{"compound": "La3In7", "space_group": "Cmmm, no. 65", "method": "r2SCAN", "plasma frequency [eV]": 3.14, "rms Fermi velocity [×10⁵ m/s]": 4.11, "resistivity times mean free path [×10⁻¹⁶ Ω m²]": 24.0, "lowest plasma frequency [eV]": 2.76, "highest plasma frequency [eV]": 3.74, "resistivity times mean free path along best axis [×10⁻¹⁶ Ω m²]": 17.9}
{"compound": "MnCoPtGa", "space_group": "F-43m, no. 216", "method": "r2SCAN", "plasma frequency [eV]": 5.63, "rms Fermi velocity [×10⁵ m/s]": 8.03, "resistivity times mean free path [×10⁻¹⁶ Ω m²]": 13.1, "spin polarisation of current [%]": 89}